DFT results

YAl2N3 (P3m1) by revPBE (remark: doubtful: it includes the strain energy of another functional's geometry) -> formation energy -1.05 eV per atom
PbZnTe2 (R3m) by DFT-r2SCAN -> formation energy -0.38 eV per atom
SbNbO4 (Cmmm) by DFT-PBEsol -> formation energy -2.05 eV per atom
MgZn2O3 (Cm), Cm ordered phase, 50% dissimilar pairs by MACE-MPA-0+D3(BJ) (machine-learned potential) -> formation energy -2.00 eV per atom
GdAgSSe (I41md) by DFT-PBEsol -> formation energy -1.24 eV per atom
Sn3Si5 (P3m1) by DFT-PBE -> formation energy 0.21 eV per atom
B2NP (P-6m2) by rev-vdW-DF2 -> formation energy 0.11 eV per atom
ZrSiO (P4/nmm) by r²SCAN+rVV10 (remark: doubtful: it includes the strain energy of another functional's geometry) -> formation energy -2.03 eV per atom
TiMoN2 (P-6) by WC (remark: doubtful: it includes the strain energy of another functional's geometry) -> formation energy -1.26 eV per atom
Ag2H2PCl (Amm2) by PBE+D3(BJ) -> formation energy 0.08 eV per atom
Ga3SbSe3Te3 (Cm) by DFT-PBEsol -> formation energy -0.28 eV per atom
NdBC (I4mm) by DFT-PBEsol -> formation energy 0.21 eV per atom
Pb2Si3C2Ge3 (R3m) by DFT (LDA) (remark: doubtful: it includes the strain energy of another functional's geometry) -> formation energy 0.53 eV per atom
delta-GaSe (P63mc) by PET-MAD-S 1.6 (machine-learned potential) (remark: doubtful: it includes the strain energy of another functional's geometry) -> formation energy -0.69 eV per atom; vs experiment: GaSe (phase not stated): formation enthalpy = -161.2 kJ/mol
BaZn2Si2 (Imm2) by DFT-PBE -> formation energy -0.21 eV per atom
HfVB2 (Pmc21) by DFT-PBEsol -> formation energy -0.78 eV per atom